Simulation summary

monoclinic Sr₂SnGeSe₄ [#10] by r2SCAN+rVV10 => bulk over shear modulus 1.70, longitudinal sound speed 4.27 km/s, transverse sound speed 2.45 km/s, mean sound speed 2.72 km/s, Debye temperature 267 K, minimum lattice thermal conductivity 0.56 W/(m K)
tetragonal TiNi₉Sn₂ [#123] by DFT (r2SCAN) (remark: metallic, and in good metals electrons carry most of the heat) => bulk over shear modulus 2.17, longitudinal sound speed 5.83 km/s, transverse sound speed 3.11 km/s, mean sound speed 3.47 km/s, Debye temperature 450 K, minimum lattice thermal conductivity 1.3 W/(m K)
orthorhombic Y₅Co₅Ga [#63] by DFT (r2SCAN) (remark: metallic, and in good metals electrons carry most of the heat) => bulk over shear modulus 2.72, longitudinal sound speed 4.33 km/s, transverse sound speed 2.15 km/s, mean sound speed 2.42 km/s, Debye temperature 266 K, minimum lattice thermal conductivity 0.66 W/(m K)
tetragonal Co₃Pt [#139] by DFT (r2SCAN) (remark: metallic, and in good metals electrons carry most of the heat) => bulk over shear modulus 2.47, longitudinal sound speed 5.03 km/s, transverse sound speed 2.58 km/s, mean sound speed 2.89 km/s, Debye temperature 375 K, minimum lattice thermal conductivity 1.1 W/(m K)
Rb2NaAlCl6 [Fm-3m] by r2SCAN+rVV10 => bulk over shear modulus 1.69, longitudinal sound speed 4.23 km/s, transverse sound speed 2.43 km/s, mean sound speed 2.70 km/s, Debye temperature 274 K, minimum lattice thermal conductivity 0.59 W/(m K)
trigonal La₆Al₃S₁₄ [#143] by DFT (r2SCAN) (remark: metallic, and in good metals electrons carry most of the heat) => bulk over shear modulus 2.26, longitudinal sound speed 4.84 km/s, transverse sound speed 2.55 km/s, mean sound speed 2.85 km/s, Debye temperature 296 K, minimum lattice thermal conductivity 0.67 W/(m K)
monoclinic SrLaBi₂S₆ [#14] by r2SCAN+rVV10 => bulk over shear modulus 2.05, longitudinal sound speed 3.96 km/s, transverse sound speed 2.15 km/s, mean sound speed 2.40 km/s, Debye temperature 245 K, minimum lattice thermal conductivity 0.54 W/(m K)
Ca2LaCu2 [P4/mbm] by DFT (r2SCAN) (remark: metallic, and in good metals electrons carry most of the heat) => bulk over shear modulus 2.12, longitudinal sound speed 3.79 km/s, transverse sound speed 2.04 km/s, mean sound speed 2.28 km/s, Debye temperature 227 K, minimum lattice thermal conductivity 0.49 W/(m K)
cubic CaYIr₄ [#216] by DFT (r2SCAN) (remark: metallic, and in good metals electrons carry most of the heat) => bulk over shear modulus 2.60, longitudinal sound speed 4.64 km/s, transverse sound speed 2.34 km/s, mean sound speed 2.63 km/s, Debye temperature 299 K, minimum lattice thermal conductivity 0.76 W/(m K)
YMnIrSi2 [I-4m2] by DFT (r2SCAN) (remark: metallic, and in good metals electrons carry most of the heat) => bulk over shear modulus 1.63, longitudinal sound speed 5.83 km/s, transverse sound speed 3.39 km/s, mean sound speed 3.76 km/s, Debye temperature 441 K, minimum lattice thermal conductivity 1.1 W/(m K)
rhombohedral Ti₃Ta₃Sn₂ [#155] by DFT (r2SCAN) (remark: metallic, and in good metals electrons carry most of the heat) => bulk over shear modulus 3.63, longitudinal sound speed 4.37 km/s, transverse sound speed 1.96 km/s, mean sound speed 2.21 km/s, Debye temperature 251 K, minimum lattice thermal conductivity 0.67 W/(m K)
Sr2TbRuO6 [P21/c] by DFT (r2SCAN) => bulk over shear modulus 2.11, longitudinal sound speed 6.20 km/s, transverse sound speed 3.34 km/s, mean sound speed 3.73 km/s, Debye temperature 463 K, minimum lattice thermal conductivity 1.2 W/(m K)
C15H14O2 [P-1] by r2SCAN+rVV10 => bulk over shear modulus 2.07, longitudinal sound speed 3.74 km/s, transverse sound speed 2.03 km/s, mean sound speed 2.27 km/s, Debye temperature 326 K, minimum lattice thermal conductivity 1.0 W/(m K)
MgTaPd2 [P4/mmm] by DFT (r2SCAN) (remark: metallic, and in good metals electrons carry most of the heat) => bulk over shear modulus 2.18, longitudinal sound speed 4.65 km/s, transverse sound speed 2.48 km/s, mean sound speed 2.77 km/s, Debye temperature 329 K, minimum lattice thermal conductivity 0.85 W/(m K)
triclinic C₈H₂₃AgN₂O₅ [#2] by r2SCAN+rVV10 => bulk over shear modulus 2.83, longitudinal sound speed 3.70 km/s, transverse sound speed 1.82 km/s, mean sound speed 2.04 km/s, Debye temperature 302 K, minimum lattice thermal conductivity 1.0 W/(m K)
monoclinic B₈O [#6] by DFT (r2SCAN) => bulk over shear modulus 1.09, longitudinal sound speed 13.7 km/s, transverse sound speed 8.80 km/s, mean sound speed 9.67 km/s, Debye temperature 1479 K, minimum lattice thermal conductivity 4.6 W/(m K)